Computed values

r2SCAN run on amorphous InGaZnO4, In atom (bonded to 6 O; 3.94 Å from the defect) at interstitial H (charge -1; as H on metal; nearest metals Zn at 1.7 Å, In at 1.9 Å, Zn at 2.4 Å, In at 3.1 Å and Ga at 3.5 Å) (remark: such values missed their lab check, which had only other elements; a learned potential made the glass; usually not the lowest form at this charge) finished: quadrupole coupling constant C_Q of ¹¹⁵In = -153 MHz, asymmetry parameter η of the electric field gradient tensor = 0.53